Calculated properties

CaMnF6 (space group P312), neutral Mn interstitial, 24-atom cell; DFT-HSE06; calculated HOMO-LUMO gap 0.000 eV; total spin moment per cell 16 μ_B; maximum local spin moment 4.332 μ_B
bismuth telluride Bi8Te3 (space group R-3m, No. 166), point defect Sn_Bi (site 1 of 4), doped with 4.17% tin; rVV10; calculated HOMO-LUMO gap 0.000 eV
Sr2CoNbO6 (space group Fm-3m), Cl substituting for O, 1 in 24; DFT-PBEsol (remark: doubtful: the moment doesn't fit the electron count, so bands are partly filled on this k-mesh); calculated HOMO-LUMO gap 0.000 eV
In6GaN7 (space group I-4m2); DFT-PBEsol; calculated HOMO-LUMO gap 0.000 eV
yttrium silver palladium oxide YAgPd6O8 (space group Pm-3, No. 200); DFT-PBEsol; calculated HOMO-LUMO gap 0.000 eV
sodium bismuth zirconium oxide NaBiZr2O6 (space group C2/m, No. 12), neutral point defect V_Zr, calculated in a cell of 30 atoms; DFT-PBEsol; calculated HOMO-LUMO gap 1.129 eV
In5Al2As7 (space group I-4m2); optB86b-vdW; calculated HOMO-LUMO gap 0.112 eV
scheelite-type barium molybdate, point defect Co_Mo, substituted fraction x = 1/4; r2SCAN+rVV10; calculated HOMO-LUMO gap 0.678 eV
chalcopyrite silver gallium selenide, point defect Cu_Ga, substituted fraction x = 1/8; HISS; calculated HOMO-LUMO gap 0.000 eV
Sr3Mg2Cu2As4 (space group P-3m1), In substituting for Mg, 12.5% In; OFR2; calculated HOMO-LUMO gap 0.000 eV
In6GaP5As2 (space group Cm); DFT-PBEsol; calculated HOMO-LUMO gap 0.000 eV
InAl3B2P6 (space group P1), neutral P vacancy (site 1 of 6), 24-atom cell; DFT-HSE06; calculated HOMO-LUMO gap 0.000 eV
ordered In0.75Ga0.25Se0.75S0.25, neutral point defect S_In (next to 1 Ga and 3 Se) in a sheet, calculated in a cell of 32 atoms; r2SCAN+D3(BJ)-ATM; calculated HOMO-LUMO gap 0.542 eV
magnesium zinc oxide Mg6ZnO7 (space group I4/mmm, No. 139), point defect Ag_Mg (site 3 of 3), doped with 16.7% silver; LAK; calculated HOMO-LUMO gap 0.000 eV
potassium lithium zinc oxide KLiZnO2 (space group C2/m, No. 12), point defect Fe_Zn, substituted fraction x = 1/6; PBE0; calculated HOMO-LUMO gap 2.973 eV; total spin moment per cell 4 μ_B; maximum local spin moment 3.548 μ_B
ordered W0.75Mo0.25SSe0.5Te0.5 (space group P3m1, No. 156); r2SCAN+D3(BJ)-ATM; calculated HOMO-LUMO gap 0.000 eV
zinc titanium nitride (ZnTiN2) (space group I-42d, No. 122), neutral point defect V_Ti, calculated in a cell of 40 atoms; DFT-HSE06; calculated HOMO-LUMO gap 1.364 eV; total spin moment per cell 4 μ_B; maximum local spin moment 0.662 μ_B
indium gallium arsenide InGa2As3 (space group P31m, No. 157); WC; calculated HOMO-LUMO gap 0.000 eV
rubidium copper titanium sulfide Rb2Cu2TiS4 (space group P42/mcm, No. 132), point defect Sb_Ti, substituted fraction x = 1/4; DFT-r2SCAN; calculated HOMO-LUMO gap 0.000 eV
hafnium titanium nickel silicide HfTiNiSi2 (space group I-4m2, No. 119), point defect Zr_Hf, substituted fraction x = 1/5; DFT-r2SCAN; calculated HOMO-LUMO gap 0.000 eV
ordered In0.875Al0.125Sb (space group P1, No. 1), point defect Pb_In (site 7 of 7), substituted fraction x = 1/14; DFT-HSE06; calculated HOMO-LUMO gap 0.000 eV
In6NAs5 (space group Cm, No. 8), point defect Sb_As (site 2 of 3), substituted fraction x = 1/15; DFT-HSE06; calculated HOMO-LUMO gap 0.038 eV
Ge2Si (space group P1, No. 1), point defect P_Ge (site 2 of 8), substituted fraction x = 1/16; GFN1-xTB (tight binding); calculated HOMO-LUMO gap 0.000 eV
ordered Cd0.2Zn0.8Se0.4Te0.6 (space group Cm, No. 8), point defect Sb_Te (next to 3 Cd and 1 Zn), substituted fraction x = 1/9; DFT-PBEsol (remark: doubtful: the moment doesn't fit the electron count, so bands are partly filled on this k-mesh); calculated HOMO-LUMO gap 0.000 eV
B20 iron monosilicide, point defect Ir_Si, doped with 12.5% iridium; BLYP (remark: doubtful: the moment doesn't fit the electron count, so bands are partly filled on this k-mesh); calculated HOMO-LUMO gap 0.000 eV
UO3 (space group P212121), Nb substituting for U, 1 in 8; DFT-HSE06; calculated HOMO-LUMO gap 2.231 eV; total spin moment per cell 1 μ_B; maximum local spin moment 0.691 μ_B
gadolinium vanadate (GdVO4) (space group I41/amd, No. 141), point defect Ir_V, substituted fraction x = 1/6; HISS; calculated HOMO-LUMO gap 2.771 eV; total spin moment per cell 42 μ_B; maximum local spin moment 6.942 μ_B
In6AsSb5 (space group C2, No. 5); r2SCAN+rVV10; calculated HOMO-LUMO gap 0.000 eV
hafnium palladium silicide HfPdSi (space group Pnma, No. 62), point defect Ni_Pd, doped with 12.5% nickel; HISS+SOC; calculated HOMO-LUMO gap 0.000 eV
Pb3SnSSe3 (space group Pmm2, No. 25), point defect P_Se (site 2 of 3), substituted fraction x = 1/12; DFT-HSE06; calculated HOMO-LUMO gap 0.000 eV
VPtSe4, W substituting for V in a sheet, 1 in 6; WC; calculated HOMO-LUMO gap 0.079 eV
In4NP3 (space group Amm2, No. 38); TM; calculated HOMO-LUMO gap 0.000 eV